Computed values

Crystal & Method & Remark & 0 K thermochemical limit for the reaction [eV] \\
\hline
the gas-phase dissociative ionization e⁻ + PCl2(NHMe) → PCl(NHMe) + Cl⁺ + 2 e⁻ & PBE0-D3(BJ)//ωB97X-D3(BJ) & not checked against measurements & 16.46 \\
gas-phase ion-pair formation e⁻ + BH3(OMe2) → BH2(OMe2)⁺ + H⁻ + e⁻ & CCSD(T)//ωB97X-D3(BJ) & not checked against measurements & 8.59 \\